crystal, space group, system, theory, remark, result, expt.
ZnSe, R3m, -, DFT (r2SCAN), -, strongest Raman line 202 cm-1; strongest Raman line percent of area 31; strongest Raman line efficiency 8.4 ×10⁻⁹ per cm per sr; total Raman efficiency 27 ×10⁻⁹ per cm per sr; mean electronic permittivity 6.34, "ZnSe (zinc blende, F-43m): electronic permittivity = 5.75"
ordered Ga0.875Al0.125As, "F-43m, cubic", -, DFT (r2SCAN), -, mean linear thermal expansion at 300 K 6.3 ppm/K; mean linear thermal expansion from 300 to 1000 K 6.8 ppm/K; fully quasi harmonic thermal expansion at 300 K 6.4 ppm/K; mean Gruneisen parameter at 300 K 0.81; thermal pressure at 300 K 1.4 MPa/K; zero point swelling 0.38 % of volume, -
Ag3AuF8, "C222, orthorhombic", -, DFT (r2SCAN), has imaginary modes; without LO-TO splitting, top optical phonon 587 cm-1, -
Sr2P7Br, "P213, cubic", -, DFT (r2SCAN), without LO-TO splitting, top optical phonon 467 cm-1, -
Hg3Te2S, Cmc21, holes, r2SCAN + spin-orbit coupling, "The undoped crystal's own electrons and holes change the coefficient by 10 μV/K or more up to 10¹⁹ per cm³ at 300 K, up to 10²⁰ at 600 K and up to 10²⁰ at 900 K, and the second set's often at heavier doping and lower temperature too. Those values, of which some even have their sign reversed, hang on the gap, and on giving electrons and holes the same relaxation time. r2SCAN usually makes a gap too narrow", Seebeck coefficient at 900 K (doping 1e+18 per cm³) -70 μV/K; Seebeck coefficient at 900 K (doping 1e+19 per cm³) -45 μV/K; Seebeck coefficient at 900 K (doping 1e+20 per cm³) 150 μV/K; Seebeck coefficient at 900 K (doping 1e+21 per cm³) 96 μV/K, -
Cs2Ni3Se4, "Fmmm, orthorhombic", -, r2SCAN+rVV10, -, highest phonon frequency 303 cm-1; mean phonon frequency 149 cm-1; Debye temperature of the mean phonon frequency 287 K; widest phonon gap 27 cm-1; zero point energy 27.8 meV/atom; isochoric specific heat at 298 K 0.280 J/(g K), -
Ca5As3F, "I4/mcm, tetragonal", hole transport, r2SCAN + spin-orbit coupling, -, Seebeck coefficient at 300 K (doping 1e+18 per cm³) 405 μV/K; Seebeck coefficient at 300 K (doping 1e+19 per cm³) 218 μV/K; Seebeck coefficient at 300 K (doping 1e+20 per cm³) 97 μV/K; Seebeck coefficient at 300 K (doping 1e+21 per cm³) 36 μV/K, -
YSc3O6, "Ia-3, cubic", hole transport, HSE06 + spin-orbit coupling, -, Seebeck coefficient at 300 K (doping 1e+18 per cm³) 730 μV/K; Seebeck coefficient at 300 K (doping 1e+19 per cm³) 531 μV/K; Seebeck coefficient at 300 K (doping 1e+20 per cm³) 332 μV/K; Seebeck coefficient at 300 K (doping 1e+21 per cm³) 137 μV/K, -